Simulation summary

1. wurtzite cadmium selenide in P6_3mc: PBEsol computed E_gap 0.5 eV [measured: band gap 1.7 eV (300 K)]
2. Pt2SSe3, two-dimensional crystal: PBE computed E_gap 1.4 eV
3. Ta2WS6 in Cm, +2% biaxial strain in the (001) plane: LDA computed E_gap 0.0 eV
4. PbSi4C7 in P-6, +1.5% uniaxial strain along [1-100]: HSE06@PBE computed E_gap 0.7 eV
5. GeSb2Se2Te2, sheet, +2.25% uniaxial strain along a shortest lattice vector: LDA (remark: doubtful: the k-points may have missed a band edge, or a crossing of bands) computed E_gap 0.5 eV
6. Hf2ZrVTe8 in P-3m1: HSE06 computed E_gap 0.0 eV
7. SnSeS, two-dimensional crystal: RPBE computed E_gap 1.2 eV
8. In3GaTe4 in I422, +3% biaxial strain in the (110) plane: HSEsol computed E_gap 0.5 eV